Computed values

Crystal & Symmetry & Case & Method & Remark & Solute-vacancy binding energy (positive if they attract) [eV] \\
\hline
titanium mononitride (TiN) & Fm-3m & Ir diffusion by exchange with a vacancy, on the Ti sublattice, in a pair with one Ti vacancy & DFT (r2SCAN) & not checked against measurements & 0.40 \\
WC & P-6m2 & Pd migration by the vacancy mechanism, on C's site, paired with a vacancy of C & DFT (r2SCAN) & not checked against measurements; the host rearranges differently round the pair and the lone vacancy & 0.72 \\
niobium disilicide (NbSi2) & P6_222 & Os diffusion by exchange with a vacancy, on the Nb sublattice, in a pair with one Nb vacancy & optB86b-vdW on r²SCAN geometries & not checked against measurements & 0.42 \\
Ni2Si & Pnma & Ta migration by the vacancy mechanism, on Ni's site, paired with a vacancy of Ni, axes b < a < c & RPBE on r²SCAN geometries & not checked against measurements & 0.23 \\
titanium silicocarbide (Ti3SiC2) & P6_3/mmc & Ga diffusion by exchange with a vacancy, on the Si sublattice, in a pair with one Si vacancy & PBEsol on r²SCAN geometries & not checked against measurements & -0.01 \\
vanadium aluminium carbide (V2AlC) & P6_3/mmc & K diffusion by exchange with a vacancy, on the Al sublattice, in a pair with one Al vacancy & optB86b-vdW on r²SCAN geometries & not checked against measurements & 0.86 \\
hafnium monocarbide (HfC) & Fm-3m & Ga diffusion by exchange with a vacancy, on the Hf sublattice, in a pair with one Hf vacancy & RPBE on r²SCAN geometries & not checked against measurements; a lower resting form isn't counted & 1.58 \\
Ta2N & P-31m & Sc migration by the vacancy mechanism, on Ta's site, paired with a vacancy of Ta & optB86b-vdW on r²SCAN geometries & not checked against measurements & -0.01 \\
Ni2Al3 & P-3m1 & Nb diffusion by exchange with a vacancy, on the Al sublattice, in a pair with one Al vacancy & optB86b-vdW on r²SCAN geometries & not checked against measurements; a lower resting form in this method isn't counted; a structure wasn't relaxed in its final electronic state & 0.34 \\
purple gold (AuAl2) & Fm-3m & Ir diffusion by exchange with a vacancy, on the Al sublattice, in a pair with one Al vacancy & DFT (r2SCAN) & not checked against measurements & 1.48 \\
zirconium disilicide (ZrSi2) & Cmcm & vanadium diffusion by exchange with a vacancy, on Zr's site, paired with a Zr vacancy, axes c < a < b & DFT (r2SCAN) & not checked against measurements & 0.32 \\
titanium monocarbide (TiC) & Fm-3m & Pd diffusion by exchange with a vacancy, on the C sublattice, in a pair with one C vacancy & PBEsol on r²SCAN geometries & not checked against measurements & 0.16 \\
cobalt disilicide (CoSi2) & Fm-3m & Pt diffusion by exchange with a vacancy, begun from Pt on an Si site and an Si vacancy, lowest pair configuration with Pt relocated to an Co site & PBEsol on r²SCAN geometries & not checked against measurements; a structure wasn't relaxed in its final electronic state; the host rearranges differently round the pair and the lone vacancy & 0.94 \\
titanium monosilicide (TiSi) & Pnma & Ca diffusion by exchange with a vacancy, replacing silicon, paired with a silicon vacancy, with b < c < a & DFT (r2SCAN) & not checked against measurements; the host rearranges differently round the pair and the lone vacancy; in the lowest pair an atom of Ti has filled the Si vacancy and left its own site empty & 1.79 \\
rhodium aluminide (RhAl) & Pm-3m & K diffusion by exchange with a vacancy, on the Al sublattice, in a pair with one Al vacancy & DFT (r2SCAN) & not checked against measurements & -0.01 \\
OsAl & Pm-3m & La diffusion by exchange with a vacancy, on the Al sublattice, in a pair with one Al vacancy & DFT (r2SCAN) & not checked against measurements; in the lowest pair an atom of Os has filled the Al vacancy and left its own site empty & 1.40 \\
molybdenum monophosphide (MoP) & P-6m2 & W diffusion by exchange with a vacancy, on the Mo sublattice, in a pair with one Mo vacancy & RPBE on r²SCAN geometries & not checked against measurements; a structure wasn't relaxed in its final electronic state & 0.12 \\
niobium trialuminide (NbAl3) & I4/mmm & Be diffusion by exchange with a vacancy, on the Al sublattice, in a pair with one Al vacancy & optB86b-vdW on r²SCAN geometries & not checked against measurements & -0.09 \\
zirconium monocarbide (ZrC) & Fm-3m & Ta diffusion by exchange with a vacancy, on the Zr sublattice, in a pair with one Zr vacancy & DFT (r2SCAN) & not checked against measurements & 0.18 \\
Al3Sc & Pm-3m & Cd migration by the vacancy mechanism, on Al's site, paired with a vacancy of Al & PBEsol on r²SCAN geometries & not checked against measurements & 0.01 \\
tantalum mononitride (TaN) & P-6m2 & La diffusion by exchange with a vacancy, on the Ta sublattice, in a pair with one Ta vacancy & PBEsol on r²SCAN geometries & not checked against measurements; may not be converged with the cell's size; a structure wasn't relaxed in its final electronic state & 1.99 \\
molybdenum monocarbide (MoC) & P-6m2 & Ge diffusion by exchange with a vacancy, on the Mo sublattice, in a pair with one Mo vacancy & optB86b-vdW on r²SCAN geometries & not checked against measurements & 0.61 \\
Ti2AlC & P6_3/mmc & Li diffusion by exchange with a vacancy, on the Al sublattice, in a pair with one Al vacancy & DFT (r2SCAN) & not checked against measurements; a structure wasn't relaxed in its final electronic state & -0.01 \\
Ta2AlC & P6_3/mmc & Y diffusion by exchange with a vacancy, begun from Y on an Al site and an Al vacancy, lowest pair configuration with Y relocated to an Ta site & PBEsol on r²SCAN geometries & not checked against measurements; the host rearranges differently round the pair and the lone vacancy & 0.27 \\